{"formula": "ThBiSb", "sg": "Pnma", "xc": "r²SCAN+rVV10", "density [g/cc]": 10.20, "energy above the convex hull of competing phases [meV per atom]": 48, "cohesion energy [eV/atom]": 4.69, "density of states at the Fermi level [per eV per atom]": 0.10}
{"formula": "Ti2NS2", "sg": "P-3m1", "xc": "vdW-DF-cx", "density [g/cc]": 4.01, "energy above the convex hull of competing phases [meV per atom]": 50, "density of states at the Fermi level [per eV per atom]": 0.31}
{"formula": "RbCu2I3", "sg": "Cmcm", "xc": "r²SCAN+rVV10", "density [g/cc]": 4.97, "energy above the convex hull of competing phases [meV per atom]": 12, "cohesion energy [eV/atom]": 2.93}
{"formula": "NbSe2", "sg": "R-3m", "xc": "r²SCAN+D4", "density [g/cc]": 6.08, "energy above the convex hull of competing phases [meV per atom]": 54, "density of states at the Fermi level [per eV per atom]": 0.65, "measured": "NbSe2 (hexagonal, P63/mmc): density = 6.3 g/cm³ (298 K)"}
{"formula": "BeSiN2", "sg": "Pmc2_1", "xc": "r2SCAN", "density [g/cc]": 3.26, "energy above the convex hull of competing phases [meV per atom]": -139, "cohesion energy [eV/atom]": 5.91, "measured": "BeSiN2 (wurtzite, P63mc): density = 3.24 g/cm³ (X-ray density)"}
{"formula": "nickeline (NiAs)", "sg": "P6_3/mmc", "xc": "r2SCAN", "density [g/cc]": 7.87, "energy above the convex hull of competing phases [meV per atom]": 8, "cohesion energy [eV/atom]": 4.05, "density of states at the Fermi level [per eV per atom]": 0.46, "measured": "density = 7.77 g/cm³ (hexagonal, 298 K)"}
{"formula": "Pt5Si3", "sg": "Fmmm", "xc": "r2SCAN", "density [g/cc]": 13.98, "energy above the convex hull of competing phases [meV per atom]": 79, "cohesion energy [eV/atom]": 5.97, "density of states at the Fermi level [per eV per atom]": 0.24}
{"formula": "HoNi2Si2", "sg": "I4/mmm", "xc": "r2SCAN", "density [g/cc]": 7.70, "energy above the convex hull of competing phases [meV per atom]": -57, "density of states at the Fermi level [per eV per atom]": 0.60}
{"formula": "MgPd2PtAl2", "sg": "Pmc2_1", "xc": "r2SCAN", "density [g/cc]": 9.16, "energy above the convex hull of competing phases [meV per atom]": 21, "cohesion energy [eV/atom]": 4.71, "density of states at the Fermi level [per eV per atom]": 0.33}
{"formula": "Ga4Al", "sg": "R-3", "xc": "r2SCAN", "density [g/cc]": 5.36, "cohesion energy [eV/atom]": 2.86, "density of states at the Fermi level [per eV per atom]": 0.367}
{"formula": "BaNb2O6", "sg": "Pbam", "xc": "r²SCAN+rVV10", "density [g/cc]": 5.63, "energy above the convex hull of competing phases [meV per atom]": -51, "cohesion energy [eV/atom]": 6.80, "measured": "BaNb2O6 (orthorhombic): density = 5.44 g/cm³ (298 K)"}
{"formula": "CuBe30BSe32", "sg": "P-42m", "xc": "HSE06", "density [g/cc]": 4.37, "energy above the convex hull of competing phases [meV per atom]": 5}